AM05 gives Bi on the Sn site in a sheet of SnZrS4 (1 out of 6) (remark: doubtful: it includes the strain energy of another functional's geometry) a substitution energy E_sub of 0.88 eV.
PET-MAD-S 1.6 (machine-learned potential) predicts that Bi substituting for Zn in ilmenite-type ZnSiO3 (R-3) (1 in 8) has a substitution energy E_sub of 3.59 eV.
DFT (PBEsol) predicts that Tl on the In site in InPd6Mn (P4/mmm, #123) (1 out of 4) has a substitution energy E_sub of 0.97 eV.
PET-MAD-S 1.6 (machine-learned potential) predicts that Hf on the Nb site (site 1 of 2) in monoclinic Nb6C5 (1 out of 18) has a substitution energy E_sub of -0.69 eV.
DFT-LDA predicts that Si on the Ga site (site 1 of 2) in Ga3Cu11 (Pm, #6) (1 out of 6) (remark: doubtful: it includes the strain energy of another functional's geometry) has a substitution energy E_sub of 0.15 eV.
DFT (r2SCAN) gives B substituting for C (next to 3 Nb and 3 Zr) in ZrNb3C4 (R-3m) (1 in 16) a substitution energy E_sub of 0.64 eV.
DFT (r2SCAN) gives Ag on the Cu site in CuIrBa2O6 (Fm-3m, #225) (1 out of 4) (remark: doubtful) a substitution energy E_sub of 1.59 eV.
rVV10 gives Sb on the Se site in VW3S7Se (P3m1, #156) (1 out of 4) a substitution energy E_sub of 2.08 eV.